## titanium cobalt germanide (TiCoGe) in P31m
PET-OMat-S (machine-learned potential) results
atomic volume: 13.8 Å^3/atom